Within r2SCAN, Al<sub>5</sub>HfNi<sub>3</sub>Ta<sub>3</sub> (space group #8) (remark: the magnetic order is undecided) is found to have a magnetic moment of 0.16 μB/atom.
a rhombohedral Sb(0001)/trigonal MgBr<sub>2</sub>(0001) stack was studied in r²SCAN+rVV10, where its shortest distance across equals 3.74 Å and its interface dipole equals 0.181 eV.
normal spinel magnesium orthostannate (space group #227) was studied in r2SCAN, where its volume equals 11.2 Å³/atom.
a hexagonal Ho(10-10)/cubic LiCl(100) stack was studied in r²SCAN+rVV10, where its shortest distance across equals 2.76 Å and its interface dipole equals 1.10 eV.
a hexagonal PtSn(10-11)/hexagonal BN(0001) stack was studied in r²SCAN+rVV10 (remark: this method failed a lab check: work of separation), where its work of separation equals 0.479 J/m².
Within HSE06 with spin–orbit coupling, Al<sub>0.5</sub>Ga<sub>0.5</sub>As<sub>0.25</sub>Sb<sub>0.75</sub>/InP on a (001) InP substrate is found to have an electron barrier from the first layer into the second of -0.664 eV, a hole barrier from the first layer into the second of 0.863 eV, a calculated first layer's gap of 1.19 eV and a calculated second layer's gap of 1.38 eV.
a cubic LiF(100)/orthorhombic BaSiO<sub>3</sub>(001) stack was studied in r²SCAN+rVV10, where its work of separation equals 0.544 J/m², its shortest distance across equals 1.90 Å and its interface dipole equals 0.518 eV.
Within G₀W₀@r²SCAN, SiO<sub>2</sub> (silicon(IV) oxide) (space group #33) is found to have a calculated least direct gap by G0W0 with spin-orbit coupling of 9.73 eV and a calculated excess of the least direct gap over the band gap by G0W0 with spin-orbit coupling of 0.00 eV.
a tetragonal MgF<sub>2</sub>(110)/cubic CaF<sub>2</sub>(111) stack, lattice match 2 was studied in r²SCAN+rVV10 with HSE06 band edges, where its valence offset (film less substrate) equals -0.776 eV and its conduction offset (film less substrate) equals -0.637 eV.
P-3m1 SrMg2Sb2(10-11) on R-3m Ba3V2O8(01-15) was studied in r²SCAN+rVV10, where its work of separation equals 0.709 J/m², its shortest distance across equals 1.96 Å and its interface dipole equals 0.752 eV.
Within r2SCAN, B<sub>3</sub>CaLuN<sub>6</sub>Th (space group #2) is found to have a density of 6.78 g/cm³, an energy above competing phases of 20 meV/atom and a cohesive energy of 6.53 eV/atom.
Within r²SCAN+rVV10, a hexagonal MgB<sub>2</sub>(10-10)/tetragonal CuInSe<sub>2</sub>(101) stack is found to have a shortest distance across of 2.08 Å and an interface dipole of -1.01 eV.
the cubic AcH<sub>2</sub>(110)/cubic NaBr(110) contact was studied in r²SCAN+rVV10 with HSE06 band edges (remark: this method failed a lab check: a barrier's change between two metals on one substrate), where its electron barrier equals 0.889 eV and its hole barrier equals 4.45 eV.
a cubic SrCl<sub>2</sub>(111)/trigonal TiS<sub>2</sub>(0001) stack was studied in r²SCAN+rVV10 with HSE06 band edges, where its valence offset (film less substrate) equals -1.50 eV and its conduction offset (film less substrate) equals 4.54 eV.
a cubic RbCl(110)/rhombohedral RbTmO<sub>2</sub>(0001) stack was studied in r²SCAN+rVV10, where its work of separation equals 0.162 J/m², its shortest distance across equals 3.41 Å and its interface dipole equals 0.205 eV.
Within r²SCAN+rVV10 with HSE06 band edges, Ir(001) on a SnO2-terminated BaSnO<sub>3</sub>(001) substrate is found to have an electron barrier of 0.740 eV.
Within r²SCAN+rVV10, an orthorhombic Pb<sub>2</sub>OClF(010)/tetragonal SnO(001) stack is found to have a work of separation of 0.218 J/m², a shortest distance across of 3.09 Å and an interface dipole of 0.0610 eV.
Within r²SCAN+rVV10 with HSE06 band edges, Ag(001) on a Zr-terminated SrZrO<sub>3</sub>(010) substrate is found to have an electron barrier of 1.98 eV.
Within r²SCAN+rVV10 with HSE06 band edges, the hexagonal C(0001)/rhombohedral GaF<sub>3</sub>(0001) contact (remark: this method failed a lab check: a barrier's change between two metals on one substrate) is found to have an electron barrier of 0.241 eV and a hole barrier of 7.52 eV.
Y3MgNi2Rh3 (space group I4mm) was studied in r2SCAN, where its volume equals 18.1 Å³/atom.
Within r²SCAN+rVV10, a cubic PrPt<sub>2</sub>(110)/cubic GaAs(110) stack is found to have a shortest distance across of 2.41 Å and an interface dipole of -0.539 eV.
Ge/GaAs<sub>0.0625</sub>P<sub>0.4375</sub>Sb<sub>0.5</sub> on a (110) Ge substrate was studied in HSE06 with spin–orbit coupling (remark: this method failed a lab check: barrier for electrons), where its electron barrier from the first layer into the second equals 0.145 eV.
Within r²SCAN+rVV10, I4/mmm Ba2SnO4(001) on I4/mmm CaO2(001) is found to have a work of separation of 0.540 J/m², a shortest distance across of 2.20 Å and an interface dipole of -0.541 eV.
The (11-20) surface of Zr8Te (space group P-6m2) was studied in r2SCAN, where its work function equals 3.96 eV.
a rhombohedral RbHoSe<sub>2</sub>(0001)/hexagonal WSe<sub>2</sub>(0001) stack was studied in r²SCAN+rVV10 with HSE06 band edges (remark: 4f levels left out), where its valence offset (film less substrate) equals 1.05 eV and its conduction offset (film less substrate) equals 2.20 eV.
AlC<sub>2</sub>Nb<sub>2</sub>Zr (space group #63) was studied in r2SCAN, where its bulk modulus equals 188 GPa.
Within r²SCAN+rVV10, an orthorhombic Te<sub>2</sub>SO<sub>7</sub>(010)/cubic Ca<sub>4</sub>Al<sub>6</sub>O<sub>13</sub>(100) stack is found to have a work of separation of 0.211 J/m², a shortest distance across of 1.98 Å and an interface dipole of -0.0473 eV.
Within r²SCAN+rVV10, a tetragonal In(101)/hexagonal CdSe(0001)A stack is found to have a shortest distance across of 2.88 Å and an interface dipole of -0.546 eV.
Within r²SCAN+rVV10 with HSE06 band edges, the orthorhombic WTe<sub>2</sub>(001)/hexagonal AlN(11-20) contact, lattice match 3 (remark: this method failed a lab check: a barrier's change between two metals on one substrate) is found to have an electron barrier of 3.46 eV and a hole barrier of 2.18 eV.
Bi<sub>2</sub>O<sub>6</sub>Re (space group #139) was studied in r2SCAN (remark: the magnetic order is undecided), where its magnetic moment equals 0.00 μB/atom.
Within r²SCAN+rVV10 with HSE06 band edges, the cubic Au(111)/rhombohedral NaErS<sub>2</sub>(0001) contact (remark: this method failed a lab check: a barrier's change between two metals on one substrate; 4f levels left out) is found to have an electron barrier of 2.73 eV and a hole barrier of 0.411 eV.
AlC<sub>3</sub>Hf<sub>4</sub> (space group #194) was studied in r2SCAN, where its formation energy equals -0.95 eV/atom.